First-principles data

r2SCAN+rVV10 gives (Y, Ta) co-doped monoclinic Hf$_{0.5}$Zr$_{0.5}$O$_2$ (P21/c) with 6.25% Y and 6.25% Ta on the cation sites (in-plane cell vectors of the polar phase's (001) plane scaled by -2% biaxial strain, own orientation of lowest energy, one special quasi-random Hf$_{14}$Zr$_{14}$Y$_2$Ta$_2$O$_{64}$ cell) an average length of bonds to Y of 2.226 Å.